Ag5Al3 (R3m), Cd substituting for Ag (site 4 of 5), 1 in 20 | DFT-r2SCAN (remark: doubtful) | substitutional energy: 0.0 eV
SeS (P212121), Cl substituting for Se (site 2 of 2), 1 in 16 | MACE-MPA-0+D3(BJ) (machine-learned potential) | substitutional energy: -0.2 eV
Ti5O9 (P-1), In substituting for Ti (site 1 of 6), 1 in 10 | r2SCAN+rVV10 (remark: doubtful: it includes the strain energy of another functional's geometry) | substitutional energy: 3.9 eV
ε-Fe$_{5}$Al$_{8}$, substitutional zinc impurity at the iron site (Zn$_{Fe}$) (13-fold site), 1 in 10 | MS1 (remark: doubtful: it includes the strain energy of another functional's geometry) | substitutional energy: 0.6 eV
BeCdSn$_{2}$As$_{4}$ (I$\bar{4}$2m), substitutional lithium impurity at the beryllium site (Li$_{Be}$), 1 in 5 | DFT-r2SCAN | substitutional energy: 0.4 eV
reidite (zirconium(IV) silicate) (I4$_{1}$/a), substitutional selenium impurity at the silicon site (Se$_{Si}$), 1 in 4 | r2SCAN+D3(BJ)-ATM | substitutional energy: 8.6 eV
KBa$_{3}$Nb$_{4}$O$_{12}$ (P4/mmm), substitutional chlorine impurity at the oxygen site (Cl$_{O}$) (site 3 of 3), 1 in 24 | rev-vdW-DF2 (remark: doubtful: it includes the strain energy of another functional's geometry) | substitutional energy: 4.2 eV
CdGaSbSe (R3m), substitutional tellurium impurity at the antimony site (Te$_{Sb}$), 1 in 13 | r2SCAN+rVV10+SOC (remark: doubtful: it includes the strain energy of another functional's geometry) | substitutional energy: 0.3 eV
ScAgZn$_{2}$ (F$\bar{4}$3m), substitutional palladium impurity at the silver site (Pd$_{Ag}$), 1 in 8 | DFT-HSE06 | substitutional energy: -1.3 eV
Na$_{10}$SrSn$_{12}$ (I$\bar{4}$3m), substitutional magnesium impurity at the sodium site (Mg$_{Na}$) (4-fold site), 1 in 20 | DFT-r2SCAN (remark: doubtful) | substitutional energy: 0.8 eV
Ba4Ga2O (P21/m), Al substituting for Ga (7-fold site), 1 in 8 | DFT-HSE06 (remark: doubtful: it includes the strain energy of another functional's geometry) | substitutional energy: 0.4 eV
cubic Laves phase YbCo$_{2}$, substitutional aluminum impurity at the cobalt site (Al$_{Co}$), 1 in 16 | DFT-r2SCAN (remark: doubtful: it includes the strain energy of another functional's geometry) | substitutional energy: -0.4 eV